When rock salt gallium telluride is calculated with r2SCAN+rVV10, the calculated band gap is 0.00 eV. In the lab, GaTe (monoclinic, C2/m) shows a band gap of 1.7 eV.

When half-Heusler ZrNiGe (temperature: 300) is calculated with r2SCAN, the phonon thermal conductivity along the c axis at 300 K from r2SCAN Boltzmann transport calculations is 20.52 W/m-K and the lattice thermal conductivity enhancement on isotopic purification at 300 K (r2SCAN) is 19.1 %.

We ran r2SCAN on KGeNbO₅ in Pna2₁, orthorhombic and found that its shear modulus G is 41 GPa and its Young's modulus E is 102 GPa.

When Y6IrO12 in R-3 is calculated with r2SCAN, the formation energy per atom is -3.26 eV/atom.

We ran HSE06 on KNaCaSiS₄ in I2₁2₁2₁, orthorhombic and found that its magnetic moment is 0.00 Bohr magnetons per atom.

We ran r2SCAN on LiSi₁₁B₆ in P1̄, triclinic and found that its magnetic moment is 0.00 Bohr magnetons per atom.

When CaTiTaVCo₂RuSb₄ in R3m, rhombohedral is calculated with r2SCAN, the V/N is 19.9 A^3/atom.

We ran r2SCAN, for the best-conducting or the mean polarisation on Nd₁₄Bi₆O₁₅ in Amm2, orthorhombic and found that its lowest plasmon resonance energy (max-conductivity or avg. polarization) is 2.10 eV.

When YB₂C in Pbam, orthorhombic is calculated with r2SCAN, the shear modulus G is 148 GPa and the Young's modulus E is 350 GPa.

When Hf₃Te₂Se₄ in P31m, trigonal (temperature: 300, carriers: electrons, doping: 19) is calculated with r2SCAN, the AMSET electron mobility along the second-best axis at 300 K is 77 cm² V⁻¹ s⁻¹, the fraction of electron scattering due to polar phonons in the pure crystal at 300 K is 96 %, the 1/τ_POP (electrons, pure crystal, 300 K) is 60.0 per ps, the μn from AMSET at 300 K and 10¹⁹ electrons/cm³ is 63 cm² V⁻¹ s⁻¹, the electrical conductivity σ calculated with AMSET for 10¹⁹ cm⁻³ electron doping at 300 K is 109 S/cm and the peak n-type thermoelectric power factor S²σ at 300 K along the most favorable axis, from AMSET is 69.3 μW/(cm K²).

We ran r2SCAN+rVV10 on BiMo₃Te₃ in Imma, orthorhombic and found that its V/N is 27.8 A^3/atom.

When ordered Ga₀.₂₅Al₀.₇₅As in P3m1, trigonal is calculated with r2SCAN+rVV10, the formation energy per atom is -0.56 eV/atom.